MS0 predicts that Mg<sub>Ca</sub> in intermetallic Ca<sub>2</sub>Rh<sub>3</sub>Pt (R-3m, #166) (1 in 8) (remark: doubtful: it includes the strain energy of another functional's geometry) has an energy of substitution of 0.6 eV.
PET-OMat-S+D3(BJ) (machine-learned potential) gives Pb substituting for Ga in GaAlB2As4 (Amm2) (1 in 4) an energy of substitution of 2.2 eV.
PET-OMat-S (machine-learned potential) gives Cl<sub>P</sub> (3-fold site) in yttrium nickel phosphide (Y<sub>2</sub>Ni<sub>12</sub>P<sub>7</sub>) (P-6, #174) (1 in 14) an energy of substitution of 1.0 eV.
r²SCAN+D3(BJ) gives Sb substituting for Ta (site 1 of 3) in TaSe2 (P-6m2) (1 in 12) an energy of substitution of 3.8 eV.
PET-MAD-S 1.6 (machine-learned potential) gives In<sub>Al</sub> in intermetallic Sr<sub>3</sub>Al<sub>2</sub>Sn<sub>4</sub> (C2/m, #12) (1 in 6) an energy of substitution of -0.1 eV.
vdW-DF-C09 gives Zn<sub>Al</sub> in ordered In<sub>0.25</sub>Ga<sub>0.5</sub>Al<sub>0.25</sub>P (I-4, #82) (1 in 5) (remark: doubtful: it includes the strain energy of another functional's geometry) an energy of substitution of 1.5 eV.
r²SCAN+rVV10 gives Cl substituting for Te in Cd2SeTe (P3m1) (1 in 9) an energy of substitution of 0.0 eV.
HSE06 predicts that Cd substituting for Ag in Ag3NbS4 (P-43m) (1 in 12) has an energy of substitution of 0.5 eV.
PET-OMat-S (machine-learned potential) gives Ti<sub>In</sub> in ordered In<sub>0.5</sub>Ga<sub>0.5</sub>P<sub>0.75</sub>As<sub>0.25</sub> (Amm2, #38) (1 in 8) an energy of substitution of -0.2 eV.
HSE06 gives Al substituting for Ga in In3GaBi4 (P-43m) (1 in 4) an energy of substitution of 0.0 eV.
r²SCAN+SOC predicts that Au<sub>Zn</sub> (site 2 of 2) in intermetallic Ti<sub>12</sub>AgZn<sub>3</sub> (P4/mmm, #123) (1 in 6) (remark: doubtful: it includes the strain energy of another functional's geometry) has an energy of substitution of -0.7 eV.
PBEsol predicts that In<sub>Ga</sub> in Mn<sub>2</sub>Ir<sub>2</sub>Co<sub>2</sub>GaSi (P-4m2, #115) (1 in 4) has an energy of substitution of 1.2 eV.
PBEsol gives Si<sub>Al</sub> (site 4 of 4) in Al<sub>2</sub>BP<sub>2</sub>As (P3m1, #156) (1 in 16) an energy of substitution of 0.9 eV.
LDA predicts that Co substituting for Ge in A15 Mo3Ge (Pm-3n) (1 in 8) (remark: doubtful: it includes the strain energy of another functional's geometry) has an energy of substitution of 0.9 eV.
HSE06 gives Sb substituting for Ni in Ni2In3 (P-3m1) (1 in 12) (remark: doubtful) an energy of substitution of 2.2 eV.
PBEsol predicts that Mg<sub>Nb</sub> in niobium telluride (Nb<sub>3</sub>Te<sub>4</sub>) (P6<sub>3</sub>/m, #176) (1 in 18) has an energy of substitution of 0.5 eV.